DFT results

Task: estimate the transition-state theory on optB88-vdW//r2SCAN+rVV10 (no better than guessing on published processes) result for the initial uptake of HfCl4 after the inhibitor pivalic acid (100 Pa; a full layer wherever it stays) on bare Cu(111) versus amorphous Si3N4 with 4.3 NH2 and 4.3 NH per nm² (precursor at 10 Pa) (remark: r2SCAN+rVV10 missed its lab check on sticking probabilities; first steps on ideal surfaces, not a film's selectivity; one patch of a glass that a learned potential made; the limits are for a further step that takes 1 s or no time; the slab has a lower form; this approach missed its lab check on selectivity; uptake on Cu(111) is rough; uptake on Si3N4 may be too low).
Answer: lower limit of log_10[R_uptake(Cu(111))/R_uptake(Si3N4)] at 150 °C 29.5, lower limit of log_10[R_uptake(Cu(111))/R_uptake(Si3N4)] at 250 °C 24.1, lower limit of log_10[R_uptake(Cu(111))/R_uptake(Si3N4)] at 350 °C 20.4, upper bound for the uptake rate on Cu(111) relative to that on Si3N4, as log10, at 150 °C 37.2, upper bound for the uptake rate on Cu(111) relative to that on Si3N4, as log10, at 250 °C 30.6 and upper bound for the uptake rate on Cu(111) relative to that on Si3N4, as log10, at 350 °C 26.2